{"compound": "decomposition of adsorbed Mo(NH2)Br4 to adsorbed MoBr4 and NH2 over the Mo/N-terminated (001) surface of β-Mo2N", "method": "r2SCAN+rVV10//rev-vdW-DF2", "remark": "this method puts whole depositions too far uphill; may include the slab's own magnetism", "surface reaction energy ΔE, each adsorbate in its own cell [eV]": -0.51}
{"compound": "surface reaction CH2CH_ads → C2H2_ads + H_ads on tetragonal MoSi2(110) terminated by both Mo and Si atoms", "method": "optB88-vdW//rev-vdW-DF2", "remark": "not checked against measurements", "surface reaction energy ΔE, each adsorbate in its own cell [eV]": -0.38}
{"compound": "monoclinic HfO2", "space_group": "P21/c", "system": "F on O's site next to a vacancy of O, on the O site with 3 Hf neighbours at a mean 2.08 Å and the O site with 3 Hf neighbours at a mean 2.08 Å, net spin 0 μB at charge +3 and 1 μB at charge +2", "method": "DD-r2SCAN", "remark": "the pair isn't bound at some charges; such values missed their lab check", "vertical emission energy for radiative electron capture at charge state +3 [eV]": 1.33, "vertical photoionization energy for electron emission from charge state +2 [eV]": 4.02}
{"compound": "amorphous In-Ga-Zn oxide (In:Ga:Zn = 2:1:1)", "system": "In atom (bonded to 6 O; to 5 O without the defect; 2.90 Å from the defect) at interstitial H (charge -1; as a hydroxyl; nearest metals Zn at 2.4 Å, Ga at 2.9 Å, In at 2.9 Å, In at 2.9 Å and In at 3.0 Å)", "method": "r2SCAN", "remark": "such values missed their lab check, which had only other elements; a learned potential made the glass; it may ionize in a larger cell; metals trap two of the electrons, and in HSE06 such forms are almost never as stable as charge +1", "quadrupole coupling constant C_Q of ¹¹⁵In [MHz]": -307, "EFG asymmetry parameter η": 0.10}
{"compound": "non-crystalline In–Ga–Zn oxide with [In]:[Ga]:[Zn] = 1:1:4", "system": "O atom (bonded to 1 Ga and 2 Zn at 1.81 to 1.95 Å), defect-free, quenched sample 4", "method": "LAK on r2SCAN geometries", "remark": "such values missed their lab check; a learned potential made the glass", "¹⁷O quadrupole coupling C_Q (eQV_zz/h) [MHz]": 4.82}
{"compound": "α-quartz SiO2", "space_group": "P3221", "system": "N on O's site, charge +1, spin 1, about C1 symmetry, nucleus: Si with 3 O at 1.58 to 1.59 Å and 1 N at 1.81 Å, 1.81 Å from the atom with the most spin", "method": "PBEsol on HSE06 geometries", "remark": "HSE06, which gave the structure, may spread the hole too far; the isotropic part lacks core polarization", "isotropic part of the ²⁹Si hyperfine tensor [MHz]": 20.3, "²⁹Si anisotropic hyperfine parameter b (with A∥ = a + 2b) [MHz]": -0.41}
{"compound": "reaction cyclo[C(CH2CH3)CH2CH2CH2CH]* → cyclo[C(CH2CH3)CH2CH2CHCH]* + H* on Ni/Si-terminated NiSi(010) (axes b < a < c)", "method": "optB88-vdW//rev-vdW-DF2", "remark": "the same calculation in rev-vdW-DF2 missed its lab check", "reaction barrier measured from the adsorbed reactant [eV]": 1.28, "transition-state energy relative to the gas-phase reactant [eV]": -0.65}
{"compound": "formation of C* and O* from CO* on Ru(10-15) already covered by 8.9 CO per nm²", "system": "1.35 nm² cell", "method": "rev-vdW-DF2", "remark": "not checked against measurements; the layer rearranges into a higher form than its reference, and a lower one may exist; the search may have missed a lower arrangement of the layer", "surface reaction energy ΔE, each adsorbate in its own cell [eV]": 0.20}
{"compound": "V_O–H complex near the a-Al2O3/a-InGa3Zn2O8 interface", "system": "4.9 Å into the amorphous InGa3Zn2O8 from interface 1", "method": "r2SCAN", "remark": "one site in one model; shallow levels aren't counted; the passivant doesn't stay bonded at the defect; includes a wider rearrangement of the stack; its depth differs with its charge", "q for E_VBM ≤ EF ≤ E_CBM in a-InGa3Zn2O8 [e]": 3}
{"compound": "interstitial O in amorphous In-Ga-Zn oxide (In:Ga:Zn = 2:1:2)", "system": "at a site where it rests at charge 0 as a peroxide ion, with O bonded to Ga at 1.98 Å, In at 2.24 Å, and O bonded to Zn at 1.95 Å, Zn at 1.99 Å", "method": "HISS", "remark": "a learned potential made the glass; not checked against measurements, and a related check on crystals missed; a single hole may be bound too weakly; one site in one model; a lower form of another sort isn't counted", "correlation energy U [eV]": -1.37}
{"compound": "α-Ge", "system": "substitutional chromium dopant (Cr_Ge), charge -1, 3 unpaired electrons, no free-carrier scattering, 1e20 defects/cm³", "method": "HSE06 (partly with r2SCAN force constants) + T-matrix and Boltzmann transport", "remark": "the same calculation in r2SCAN missed its lab check on dopants that give free carriers; leaves out scattering by the defect's spin or reorientation; from a small supercell, whose images affect the defect strongly", "average phonon-defect scattering rate at 0.5 THz [ns⁻¹]": 7.0, "average phonon-defect scattering rate at 1 THz [ns⁻¹]": 190, "average phonon-defect scattering rate at 1.5 THz [ns⁻¹]": 40, "average phonon-defect scattering rate at 2 THz [ns⁻¹]": 100, "average phonon-defect scattering rate at 3 THz [ns⁻¹]": 73, "average phonon-defect scattering rate at 4 THz [ns⁻¹]": 17}
{"compound": "Si(111) with one H bonded to every outermost Si atom", "system": "etch step I2(g) → I (on its neighbour I) + I (on the site's own Ge), with the surface's Ge-I parted, which frees I2 (the first reaction of I2 near the Ge-Si back bond of (*Si)GeI3), 1.15 nm² cell", "method": "r2SCAN+rVV10", "zero-point energy correction to the activation barrier, relative to the adsorbed state [eV]": -0.01, "zero-point energy correction to the transition-state energy, relative to the separated reactants [eV]": 0.00, "zero-point energy change upon adsorption prior to reaction [eV]": 0.01, "reaction ZPE change, ΔZPE_rxn (product minus separated reactants) [eV]": 0.01}
{"compound": "gas-phase dissociative electron attachment e⁻ + Ir(acac)(CO) → Ir(CO) + acac⁻", "system": "acac: acetylacetonato", "method": "ωB97M-V//ωB97X-D3(BJ)", "remark": "not checked against measurements", "thermodynamic energy threshold E_thr at 0 K [eV]": 0.80}
{"compound": "gaseous NEt2", "system": "name: diethylaminyl radical", "method": "binary-encounter-Bethe (BEB) theory on Hartree-Fock orbitals with an ωB97M-V threshold", "remark": "not checked against measurements", "total ionisation cross section σ_ion for 70 eV electrons [Å²]": 12.5, "total ionisation cross section σ_ion for 100 eV electrons [Å²]": 12.3, "total ionisation cross section σ_ion for 200 eV electrons [Å²]": 9.84, "total ionisation cross section σ_ion for 500 eV electrons [Å²]": 5.80, "total ionisation cross section σ_ion for 1000 eV electrons [Å²]": 3.52}
{"compound": "the reaction BF2* → BF* + F* on Ir(111)", "method": "rev-vdW-DF2", "breaking B-F bond distance at the TS [Å]": 2.18, "ν‡ (magnitude of the imaginary frequency, fixed slab) [cm⁻¹]": 233, "q_Bader(ads) at the TS [e]": -0.20, "ZPVE correction to the forward barrier height [eV]": -0.05}
{"compound": "gaseous O2", "system": "name: oxygen", "method": "ωB97M-V//ωB97X-D3(BJ)", "adiabatic ionisation potential (AIP) [eV]": 12.24, "electron affinity E(optimized neutral) − E(optimized anion) [eV]": 0.39}
{"compound": "elementary step acac* + NH3* -> Hacac* + NH2* on the Mo(111) surface", "system": "Hacac: acetylacetone (enol), acac: acetylacetonate", "method": "RPBE//rev-vdW-DF2", "remark": "not checked against measurements", "surface reaction energy ΔE, each adsorbate in its own cell [eV]": 0.52}
{"compound": "polar orthorhombic (Pca21) Hf0.5Zr0.5O2 with Ge on 3.12% of the cation sites and Ti on 3.12% of the cation sites", "system": "stress-free, one quasi-random Hf15Zr15GeTiO64 cell", "method": "r2SCAN+rVV10", "average dynamical charge of Ge, Born (transverse) [e]": 4.42, "average dynamical charge of Hf, Born (transverse) [e]": 5.25, "average dynamical charge of Zr, Born (transverse) [e]": 5.33, "average dynamical charge of Ti, Born (transverse) [e]": 5.30, "average dynamical charge of O, Born (transverse) [e]": -2.63}
{"compound": "antipolar orthorhombic Hf0.5Zr0.5O2 (Pbca) with 6.25 cat.% Al, 3.12 cat.% Ge and charge-compensating oxygen vacancies (1.56% of O sites)", "system": "stress-free, one quasi-random Zr15Hf14Al2GeO63 cell", "method": "r2SCAN", "remark": "not checked against measurements", "smallest of the three pseudocubic lattice parameters [Å]": 5.010, "intermediate-length cell edge in the pseudocubic setting [Å]": 5.045, "maximum pseudocubic lattice parameter [Å]": 5.213}
{"compound": "hydroxylated MgO(111), with 13.1 bridging OH per nm²", "system": "band of the O-H stretch of OH bonded to three Mg (6 modes per cell) at the reacting site before the step O-H* + MoO2Cl2 → O-MoO2Cl* + HCl, 0.9 nm² cell", "method": "rev-vdW-DF2", "remark": "such values missed their lab check in r2SCAN+rVV10", "mean harmonic wavenumber weighted by IR intensity [cm⁻¹]": 3778}
{"compound": "pair of neutral Kr and Hf atoms in vacuum", "system": "lowest electronic state found, relative to the separate atoms", "method": "scalar-relativistic Hartree-Fock", "remark": "not checked against measurements; lacks spin-orbit coupling, which matters here", "two-body interaction energy at 1.8 Å separation [eV]": 12.30, "two-body interaction energy at 2 Å separation [eV]": 6.421, "two-body interaction energy at 2.2 Å separation [eV]": 3.489, "two-body interaction energy at 2.4 Å separation [eV]": 2.019, "two-body interaction energy at 2.6 Å separation [eV]": 1.265, "two-body interaction energy at 2.8 Å separation [eV]": 0.851}
{"compound": "hexagonal La2O3", "system": "missing oxygen atom (V_O), in its lowest form at each charge", "method": "r2SCAN", "remark": "not checked against measurements", "relaxation volume of the defect with charge 0 [Å^3]": 6.7, "dE_f/dε for biaxial strain in the (001) plane, tension positive, q = 0 [meV/%]": -58, "formation energy change per unit tensile strain under [100] uniaxial stress, defect charge 0 [meV/%]": -11}
{"compound": "sixfold-coordinated site on ScF3(100)", "system": "reaction Sc(CH3)2* + F* → Sc vacancy + ScF(CH3)2(g) at a top Sc atom (originally bonded to 6 F), 1.62 nm² cell", "method": "rev-vdW-DF2//r2SCAN+rVV10", "remark": "not checked against measurements; includes a rearrangement of the surface; the vacancy's form may be peculiar to r2SCAN+rVV10", "desorption energy (E_des) of the etch product [eV]": 4.03}
{"compound": "InGaZnO4 (amorphous, low density, 5.24 g/cm³)", "system": "O atom (of a hydroxyl; neighbours Zn at 1.97 Å (which has 4 O), Zn at 2.17 Å (4 O), In at 2.20 Å (5 O); H at 0.970 Å; 0.97 Å from the defect) at interstitial H (charge +1; as a hydroxyl; nearest metals Zn at 2.4 Å, In at 2.6 Å, Zn at 2.6 Å, Zn at 2.8 Å and In at 2.9 Å)", "method": "LAK on r2SCAN geometries", "remark": "such values missed their lab check; a learned potential made the glass", "¹⁷O quadrupole coupling C_Q (eQV_zz/h) [MHz]": -6.71, "EFG asymmetry parameter η": 0.40}
{"compound": "C2H4* on TiSi2(131) (C54 phase, Si/Ti termination, cell with a < b < c)", "method": "rev-vdW-DF2", "ΔZPVE on adsorption [eV]": 0.05, "Bader charge on the adsorbate (net) [e]": -1.27, "work function shift on adsorption at 1 adsorbate per 1.11 nm² [eV]": -0.30, "ω_max of the adsorbate (harmonic) [cm⁻¹]": 2971}
{"compound": "the third intermediate in the aqueous cleavage of the Si-N bond of SiF3-N(SiH3)2 (a cluster model of silicon nitride) by NH2O⁻", "system": "3 further explicit waters, etchant at 1 mol/L, associative path; at this point: adduct", "method": "ωB97M-V/SMD//B3LYP-D4", "WBI(Si–N_leaving)": 0.70, "intrinsic atomic orbital (IAO) charge on the Si center [e]": 1.94, "q_IAO(leaving N) [e]": -1.33, "Wiberg bond order of the new Si–O bond": 0.71}
{"compound": "Al(N(CH3)2)2(EtCp) adsorbed on Al/Ir-terminated IrAl(110)", "method": "rev-vdW-DF2", "ΔZPVE on adsorption [eV]": 0.01, "Bader charge on the adsorbate (net) [e]": -0.17, "work function shift on adsorption at 1 adsorbate per 1.79 nm² [eV]": -0.85, "ω_max of the adsorbate (harmonic) [cm⁻¹]": 3076}
{"compound": "dissociative electron capture by gaseous HfClBr3 to give HfBr3 + Cl⁻", "method": "r2SCAN-D4//ωB97X-D3(BJ)", "remark": "not checked against measurements", "thermodynamic energy threshold E_thr at 0 K [eV]": 1.66}
{"compound": "gas-phase ion-pair formation e⁻ + Co(EtCp)H → Co(EtCp)⁺ + H⁻ + e⁻", "method": "r2SCAN-D4//ωB97X-D3(BJ)", "remark": "not checked against measurements", "thermodynamic energy threshold E_thr at 0 K [eV]": 8.83}
{"compound": "pair of neutral Ti and Cr atoms in vacuum", "system": "lowest electronic state found, relative to the separate atoms", "method": "scalar-relativistic r2SCAN", "remark": "not checked against measurements; r2SCAN's free Ti atom has a configuration that isn't the lowest in CCSD(T)", "two-body interaction energy at 0.8 Å separation [eV]": 157.2, "two-body interaction energy at 0.9 Å separation [eV]": 90.30, "two-body interaction energy at 1 Å separation [eV]": 52.60, "two-body interaction energy at 1.1 Å separation [eV]": 30.05, "two-body interaction energy at 1.2 Å separation [eV]": 16.32, "two-body interaction energy at 1.3 Å separation [eV]": 8.106}
{"compound": "Au", "space_group": "Fm-3m, #225", "system": "suspended (100)-oriented film, 3.1 nm in thickness,, 15 atomic layers, 300 K, current along [001]", "method": "r2SCAN", "remark": "not checked against measurements", "ballistic Landauer conductance per width [G₀/nm]": 33.2, "ballistic Landauer conductance per cross-sectional area G/A [×10¹⁵ S/m²]": 0.831, "ballistic conductance per area normalized to the bulk value": 0.958, "conductivity normalised by its bulk value at the same constant τ": 0.926}
{"compound": "the aqueous equilibrium [Ni(H2O)6]²⁺ + C4H2O4²⁻ ⇌ [Ni(C4H2O4)(H2O)5] + H2O", "system": "ligand, in any protonation state: maleate", "method": "ωB97M-V/SMD//B3LYP-D4 with no outer waters", "remark": "this method missed its lab check; the method's mean absolute error on like measurements is 8.1 log units", "log10 of the stability constant at 25 °C": 12.2, "standard Gibbs energy of reaction (ΔrG°) at 25 °C [kJ/mol]": -69.6}